compound	symmetry	case	functional	remark	result	experiment
rhombohedral perovskite lanthanum gallate	-	Eu$_{La}$, 25% Eu-doped	v2-sregTM	-	total magnetic moment per cell 6 Bohr magnetons; largest single-site spin moment (m$_{max}$) 5.981 Bohr magnetons	-
Co$_3$Rh	Pm$\bar{3}$m, #221	-	PBEsol+SOC	-	DOS within ~0.2 eV of E$_F$ 1.414 states/eV per atom; largest single-site spin moment (m$_{max}$) 1.631 Bohr magnetons; largest single-atom μ$_{orb}$ (magnitude) 0.075 Bohr magnetons	-
HfTiPd4Al2	P-6m2	(11-20) surface, 4.2 Å film	r²SCAN	-	vacuum work function 4.54 eV	-
AlNiRuMn	F$\bar{4}$3m, #216	(110)-oriented surface, thickness t = 6.2 Å	HSE	doubtful: it includes the strain energy of another functional's geometry	surface energy 2.07 J m-2	-
Mo$_4$Zr	-	(100)-oriented slab, thickness ≈ 7 Å, indexed as {210} in the underlying cubic cell	vdW-DF2	-	DOS within ~0.2 eV of E$_F$ 0.948 states/eV per atom	-
Hf2IrSi2	Immm	(100) surface, 5.6 Å film	r²SCAN+SOC	-	DOS within ~0.2 eV of E$_F$ 0.617 states/eV per atom	-
Al$_7$P$_3$As$_4$	Cm, #8	Sb$_{P}$ (site 3 of 3), 11.1% Sb-doped	HSE	-	computed largest energy gap near the Fermi level 2.060 eV; computed energy gap between occupied and unoccupied states 2.060 eV	-
CdKSbCl$_6$	P312, #149	H$_{i}^{0}$, 27-atom supercell, referenced to the pure elements	HSE	-	formation energy 1.44 eV	-
SnCdRb$_2$	Cmcm, #63	Va$_{Cd}^{0}$, 32-atom supercell, referenced to the pure elements	r²SCAN	-	formation energy 1.55 eV	-
lithium gallium selenide (LiGaSe$_2$)	P$\bar{4}$m2, #115	-	GGA-PBEsol	-	computed E$_g$ 1.29 eV	LiGaSe2 (Pna21): band gap = 3.34 eV (single crystal, 298 K)
ZrHfCTe	P6$_3$mc, #186	Te$_{Hf}^{0}$, 32-atom supercell	MS-PBEl	-	DOS within ~0.4 eV of E$_F$ 0.275 states/eV per atom	-
MgSc2Fe	P4/mmm	-	GGA-PBEsol	-	DOS within ~0.2 eV of E$_F$ 0.468 states/eV per atom	-